Within LAK on r2SCAN geometries, an O atom (bonded to 3 In; 2.48 Å from the defect) at interstitial H (charge -1; as H on metal; nearest metals In at 1.8 Å, In at 1.9 Å, In at 2.9 Å, In at 3.0 Å and Ga at 3.7 Å) in amorphous In-Ga oxide (In:Ga = 2:1) (remark: such values missed their lab check; a learned potential made the glass; usually not the lowest form at this charge) is found to have a ¹⁷O NMR quadrupolar coupling parameter C_Q of 4.33 MHz.

F-43m InSb containing 9.0×10²⁰ cm⁻³ of Se_Sb defects (6.25% of Sb sites) (periodically arranged neutral impurities, cell dimensions from r2SCAN+rVV10 for the undoped crystal, no spin-orbit interaction) was studied in HSE06 on r2SCAN geometries (remark: not checked against measurements), where its Ω_cell × rms electron–dopant matrix element Mkk′ for k and k′ 0.96 Å⁻¹ apart at 0.72 eV from the band edge equals 100 eV Å³.

the gas-phase dissociation BCl(NMe2)2 → B(NMe2)2 + Cl was studied in CCSD(T)//ωB97X-D3(BJ) (remark: not checked against measurements), where its ΔE_diss(0 K) equals 5.21 eV.

Within r2SCAN molecular dynamics, one impact of a neutral 25 eV Ne atom on monolayer MoS2 (normally incident, aimed 1.44 Å from one top-layer S atom and 1.89 Å from another, substrate temperature 0 K, depths relative to the highest substrate atom, negative above it) (remark: one trajectory, not a mean) is found to have a substrate kinetic energy Ek at 24.5 fs of 3.51 eV, a substrate kinetic energy Ek at 31.2 fs of 3.54 eV, a substrate kinetic energy Ek at 49.7 fs of 7.97 eV, a substrate kinetic energy Ek at 95 fs of 6.04 eV, a substrate kinetic energy Ek at 144.7 fs of 11.89 eV and a substrate kinetic energy Ek at 169.7 fs of 10.29 eV.

Within r2SCAN+rVV10//rev-vdW-DF2, SiH2Cl2* → SiHCl2* + H* on Si-terminated tetragonal WSi2(112) with 14.5 preadsorbed Si atoms/nm² (slab area 1.24 × 10⁻¹⁴ cm² per cell) (remark: the same calculation in rev-vdW-DF2 missed its lab check on clean surfaces' barriers; the surface itself rearranges; the layer rearranges into a lower form than its reference; an adsorbed state may be short-lived; the search may have missed a lower arrangement of the layer) is found to have a reaction barrier measured from the adsorbed reactant of 0.37 eV.

The 11 non-hydroxyl O atoms (those within 4 Å of the defect) at interstitial H (charge -1; as a hydroxyl; nearest metals In at 2.6 Å, In at 2.7 Å, In at 2.8 Å, In at 3.5 Å and In at 3.6 Å) in In2O3 with an amorphous structure was studied in r2SCAN meta-GGA (remark: not checked against measurements; a learned potential made the glass; the structure isn't a minimum in HSE06; it may ionize in a larger cell; metals trap two of the electrons, and in HSE06 such forms are almost never as stable as charge +1; includes a lasting rearrangement of the glass; without the cell's charged background, about 0.2 eV higher per unit of positive charge), where its mean O 1s binding energy shift in the initial-state approximation, relative to the same atoms without the defect equals 0.08 eV.

the reaction AlH(CH3)2* → AlH(CH3)* + CH3* on Al/Sc-terminated Al3Sc(111) precovered with 8.6 CH3 per nm² (1.16 nm² cell) was studied in optB88-vdW//rev-vdW-DF2 (remark: the same calculation in rev-vdW-DF2 missed its lab check on clean surfaces' barriers; it binds differently on the clean surface), where its change in transition-state energy from the clean surface, with both energies relative to the gas equals 2.10 eV.

One Ar atom in amorphous silicon nitride with excess silicon and 13 at.% incorporated H (SiN:H, simulated as Si52N56H16) (at one cell's bottleneck, in a ring of 6 Si and 4 N atoms, centred 1.06 Å from the nearest atom of the undisturbed glass, closest contact Ar to H 2.13 Å) was studied in r2SCAN+rVV10 (remark: not checked against measurements; the glass is a bond-switching model), where its energy barrier for permeation from the gas phase to the highest saddle point on the most favourable path through the glass equals 5.41 eV, its bottleneck energy of the easiest diffusion path through the glass, relative to the most stable site equals 5.09 eV and its ZPVE contribution to the permeation energy barrier equals 0.04 eV.

An ordered monolayer of the sulfonic acid C18H38O3S (R-SO3H → RSO3* + ½ H2, R = octadecyl) on bare Pt(111) (5 molecules per nm², 1 per cell) was studied in rev-vdW-DF2 (remark: includes a rearrangement of the surface), where its number of gauche defects in the chains equals 0 per cell, its average number of molecule–surface bonds equals 2 per molecule and its mean bonding distance between oxygen in the molecule and platinum in the surface equals 2.19 angstrom.

Within HSE06 hybrid DFT, interstitial carbon near the 4H-SiC(1-100)/SiO2 interface (1.0 Å into the amorphous SiO2 from interface 2, bonded to 1 C + 3 Si at charge +2, bonded to 1 C + 2 Si at charge -2, Fermi level at the VBM of 4H-SiC, against graphite) (remark: one site in one model; not converged with the cell's size; its depth differs with its charge; not checked against measurements) is found to have a formation energy, charge state -2 of 8.89 eV.

A substitutional Te impurity at the O site (Te(O)) in m-HfO2 (charge -1, spin 1/2, on the O site with 3 Hf at a mean 2.08 Å, about C1 symmetry, nucleus: O with 4 Hf at 2.10 to 2.27 Å, 2.1 Å from the atom with the most spin) was studied in HSE06 hybrid DFT, where its isotropic part of the ¹⁷O hyperfine tensor equals 1.46 MHz, its anisotropic ¹⁷O hyperfine coupling constant b (A∥ = a + 2b) equals -6.82 MHz, its ¹⁷O quadrupole coupling constant equals -0.52 MHz, its η_EFG equals 0.46, its atomic spin population (Voronoi partitioning) equals 0.077 electrons and its p-orbital spin population in the atom's PAW sphere equals 0.015 electrons.

The etch step SF6(g) → 2 F (each on 1 In) + SF4 (near the surface, with no covalent bond to it) (SF6 breaking its S-F bond) on bare InP(110) (1.47 nm² cell) was studied in rev-vdW-DF2//r2SCAN+rVV10 (remark: not checked against measurements; its electronic state is in doubt), where its reaction energy ΔEr from the isolated reactants to the product equals -1.08 eV.